compound & symmetry & method & result \\
\hline
AuMoV2 & P4/nmm, no. 129 & r2SCAN & largest spin moment within a sphere 0.82 μB \\
Nb3Cu2Se6 & Cmc21, no. 36 & HSE06 & theoretical band gap 0.00 eV \\
SrBa2 & I4/mmm, no. 139 & r2SCAN & volume 64.0 Å³/atom \\
SrKB5O9 & P21/c, no. 14 & r2SCAN & energy of formation -2.74 eV/atom \\
PuIClF & R3m, no. 160 & r2SCAN+rVV10 & sizes of spin moments (with spin-orbit coupling, Pu) 4.30 μB; net spin moment (with spin-orbit coupling) 4.84 μB per formula unit \\
Nb2WGa2 & P4/mbm & r2SCAN & energy of formation -0.29 eV/atom \\
Ga4Zn7Ca3 & C2/m, no. 12 & r2SCAN & reflectance (450 nm) 59 %; reflectance (550 nm) 65 %; reflectance (633 nm) 67 %; reflectance (650 nm) 67 % \\
Pt3NiO8 & R-3m, no. 166 & r2SCAN+rVV10 & energy above hull 84 meV/atom; cohesive energy 4.50 eV/atom; density 9.43 g/cm³; formation energy with spin-orbit coupling -0.676 eV/atom \\